r2SCAN gives cubic Ir (space group Fm-3m, No. 225) (under uniaxial tension along [111], all other stress components relaxed) a bond length d of the most stretched Ir–Ir pair at a tensile strain of 0% of 2.718 Å, a bond length d of the most stretched Ir–Ir pair at a tensile strain of 1% of 2.734 Å, a bond length d of the most stretched Ir–Ir pair at a tensile strain of 2.5% of 2.759 Å, a bond length d of the most stretched Ir–Ir pair at a tensile strain of 5% of 2.801 Å and a bond length d of the most stretched Ir–Ir pair at a tensile strain of 7.5% of 2.845 Å.